r²SCAN gives 6H-carborundum (remark: signs depend on the cell's orientation) a Pockels coefficient (r13) of -0.30 pm/V, a Pockels coefficient (r51) of -0.29 pm/V and a Pockels coefficient (r33) of 0.28 pm/V.
r2SCAN+rVV10 with HSE06 band edges gives cubic CsPbBr3(110) on orthorhombic AlInN2(100) [wurtzite (11-20)] (remark: this method missed its lab check) a conduction offset (film less substrate) of -0.28 eV.
DD-RSH-CAM predicts that hydrogen at an interstitial site in hafnium titanate (P-1) (remark: further charges may be stable) has a classical barrier to nonradiative capture (hole capture at charge 0) of 2.55 eV and an emission peak if radiative (hole capture at charge 0) of 3.27 eV.
HSE06 + spin-orbit coupling predicts that Pb3SnTe4 (Pm-3m) has a undoped conductivity over relaxation time (300 K) of 2.7 ×10¹⁸ per Ω m s, a undoped conductivity over relaxation time (600 K) of 4.2 ×10¹⁸ per Ω m s and a undoped conductivity over relaxation time (900 K) of 6.5 ×10¹⁸ per Ω m s.
r2SCAN + spin-orbit coupling predicts that spinel CdFe2O4 (Fd-3m) has an orbital moments (spins along a, Fe) of 0.016 μB and an orbital moments (spins along b, Fe) of 0.016 μB.
r2SCAN shifted to the HSE06 gap predicts that PdPtS2 (Pmmm) has a direct absorption at 589 nm of 11 per μm.
r²SCAN predicts that GdNpO4 (P4/mmm) has an energy above hull of 34 meV/atom.
r2SCAN + spin-orbit coupling predicts that Mg2MnRh9 (P4/mmm) has an orbital moments (spins along c, Mn) of 0.021 μB and an orbital moments (spins along a, Mn) of 0.021 μB.
r²SCAN gives Ti5Sn (Cmmm) an electrons outside the atoms per formula unit of 0.43.
r²SCAN predicts that Ca2Pt2In3 (C2/m) has a field gradient Vzz (Pt) of 15.6 ×10²¹ V/m² and a field gradient's asymmetry (Pt) of 0.15.
r2SCAN + spin-orbit coupling predicts that CoRuRh2Ir4 (P2/m) has an orbital moments (spins along [1 0 −0.06], Co) of 0.067 μB and an orbital moments (spins along [0.55 0 1], Co) of 0.084 μB.
r²SCAN gives CsPoF6 (R-3m) a hole mass (in the ab plane) of 31 m_e.
r²SCAN gives Zr2MnIn (Pmma) a field gradient Vzz (Zr) of -3.44 ×10²¹ V/m², a field gradient's asymmetry (Zr) of 0.39, a quadrupole coupling size (Zr) of 14.6 MHz, a highest NQR line (Zr) of 4.27 MHz, a field gradient Vzz (Mn) of 5.15 ×10²¹ V/m² and a field gradient's asymmetry (Mn) of 0.10.
PBE0 predicts that a missing aluminum atom in rhombohedral lanthanum aluminum oxide has a transition level above valence band (0/-3) of 1.48 eV.
HSE06 + spin-orbit coupling predicts that bismuth selenide iodide (Pnma) has a undoped Seebeck coefficient (b, 600 K) of -688 μV/K and a undoped Seebeck coefficient (c, 900 K) of -39 μV/K.
r²SCAN predicts that RhPdPt2 (P4/mmm) has a field gradient Vzz (Pt) of -1.16 ×10²¹ V/m² and a field gradient's asymmetry (Pt) of 0.46.